| compound | system | method | remark | result |
|---|---|---|---|---|
| bond scission of adsorbed SiF3 that gives SiF2* and F* on rhodium (111) | - | rev-vdW-DF2 | this method missed its lab check | activation energy from the adsorbed reactant 1.33 eV |
| bond scission of adsorbed CHCCH that gives CHCC* and H* on molybdenum (111) | - | RPBE//rev-vdW-DF2 | - | activation energy from the adsorbed reactant 0.72 eV |
| the reaction CNC(CH2)NC* → CH2CNC* + CN* on Ru(0001) precovered with 3.9 N per nm² | 1.02 nm² cell | rev-vdW-DF2 | this method missed its lab check on clean surfaces' barriers; the layer rearranges into a higher form than its reference, and a lower one may exist; the search may have missed a lower arrangement of the layer | activation energy from the adsorbed reactant 1.10 eV; ETS − E(separately adsorbed products) 0.86 eV; ΔΔE_TS (covered − clean, each vs. gas phase) 1.14 eV |